Calculated properties

| formula | space group | case | theory | remark | result |
|---|---|---|---|---|---|
| Si2H7N3O2 | P-1, no. 2 | - | TASK | doubtful | hole mass (harmonic mean over directions) 7.385 m_e |
| CdCoF5 | Immm | no spin | HSE06 hybrid DFT | doubtful: two programs disagree under PBEsol | energy relative to the ferromagnetic start 621.3 meV per Co atom |
| AlB5N6 | P3m1, no. 156 | - | DFT-LDA | - | calculated smallest direct gap 4.496 eV |
| BaY2Se3 | P-3m1, no. 164 | C2/m ordered phase | r2SCAN meta-GGA | - | volume 27 Å³/atom |
| Ge5SnS5Te | P3m1 | - | BEEF-vdW | - | volume 26 Å³/atom |
| MgHg2ZnSe4 | Ama2 | - | N12 | - | electron effective mass 0.05 m_e |
| RbCdInCl6 | P312, no. 149 | - | DFT (PBEsol) | - | volume 31 Å³/atom |
| Cu2ZnGeSTe3 | Cm | +1.2% biaxial strain in the (001) plane | DFT (PBEsol) | - | volume 25 Å³/atom |